Simulation summary

Crystal & Case & Theory & Remark & Result \\
\hline
N dangling bond (backed by two Si) near the interface of nitrided SiO2 on Si0.75Ge0.25(110) strained to Si & 0.3 Å into the amorphous SiO2 from interface 2, total charge +1, reaction: N-H → bare N + H in a nearby bond & HSE06 & one path at one site in one model; the bonds that change differ from those named; a carrier stays in the bands, so the reacting atoms have another charge; not checked against measurements & activation energy of the forward reaction 3.24 eV \\
a Si dangling bond (backed by three C) near the interface of SiO2 on 4H-SiC(11-20) & 0.8 Å into the 4H-SiC from interface 2, total charge +1, reaction: Si-H + H in a bond of the channel → bare Si + H2 & r²SCAN & one path at one site in one model; an end point may not be fully relaxed; a higher saddle may be missing; more than one step, with one saddle converged; the path dips below its start; the same calculation in HSE06 missed its lab check & activation energy of the forward reaction 0.78 eV \\
O₂Si≡Si• centre near the SiO2/Si(110) interface & 1.4 Å into the amorphous SiO2 from interface 1, total charge 0, reaction: Si• + HCl → Si-Cl + H & HSE06 & one path at one site in one model; not checked against measurements & activation energy of the forward reaction 0.68 eV; barrier height for the reverse reaction 0.69 eV; energy of the final state relative to the initial state -0.01 eV \\
O vacancy in the vicinity of the a-InGaZnO4/a-SiO2 interface & 2.2 Å into the amorphous InGaZnO4 from interface 1, total charge 0, reaction: the O vacancy + H2 → 2 H on its cations & HISS & one path at one site in one model; may include a change elsewhere in the stack; not checked against measurements & activation energy of the forward reaction 0.80 eV; barrier height for the reverse reaction 0.88 eV; energy of the final state relative to the initial state -0.08 eV \\